- one Cu atom filling a monovacancy 2.3 Å beneath the Ru(10-11) surface: r²SCAN+rVV10 on rescaled rev-vdW-DF2 geometries (remark: the same calculation in rev-vdW-DF2 missed its lab check on pure metals) Cu-for-Ru substitution energy vs. solid copper and ruthenium 1.12 eV, E_seg (vs. equivalent site 4.4 Å deep, negative when this site is preferred) 0.23 eV
- substitutional Ga replacing one N atom at a depth of 4.3 Å beneath the TiN(100) surface: rev-vdW-DF2 (remark: this method missed its lab check on pure metals) substitution energy of Ga for N, Ga from gaseous GaH3 minus 3/2 H2, N returned to gaseous NH3 minus 3/2 H2 5.16 eV
- Hf in place of one Si atom 2.3 Å below the Mo/Si-terminated tetragonal MoSi2(110) surface: r²SCAN+rVV10 on rescaled rev-vdW-DF2 geometries (remark: the same calculation in rev-vdW-DF2 missed its lab check on pure metals) Hf-for-Si substitution energy vs. solid hafnium and silicon 1.46 eV, E_seg (vs. equivalent site 4.5 Å deep, negative when this site is preferred) -0.16 eV
- Si-terminated IrSi(011) slab with Rh substituted at one Si site 2.7 Å below the surface, indices refer to a cell with b < a < c: r²SCAN+rVV10 on rescaled rev-vdW-DF2 geometries (remark: the same calculation in rev-vdW-DF2 missed its lab check on pure metals; a whole plane shifted sideways, so it may depend on the slab's size) Rh-for-Si substitution energy vs. solid rhodium and silicon 3.54 eV
- one iodine atom incorporated substitutionally on the tantalum sublattice 3.3 Å beneath the epsilon-TaN(10-11) surface terminated by nitrogen: RPBE on rescaled rev-vdW-DF2 geometries (remark: the same calculation in rev-vdW-DF2 missed its lab check on pure metals) E_sub (I from HI(g) − ½H2(g), Ta to Ta(s)) 7.90 eV
- Ge_Ti defect at a depth of 4.6 Å in Si/Ti-terminated C54-TiSi2(131), axes chosen so that a < b < c: rev-vdW-DF2 (remark: this method missed its lab check on pure metals) Ge-for-Ti substitution energy vs. solid germanium and titanium 3.94 eV
- Ag_Ni in the outermost plane of the ferromagnetic Ni(111) surface: r²SCAN+rVV10 on rescaled rev-vdW-DF2 geometries (remark: the same calculation in rev-vdW-DF2 missed its lab check on pure metals) energy to replace one nickel atom with silver, using solid silver and ferromagnetic solid nickel as reservoirs 0.21 eV, E_seg (vs. equivalent site 4.0 Å deep, negative when this site is preferred) -1.13 eV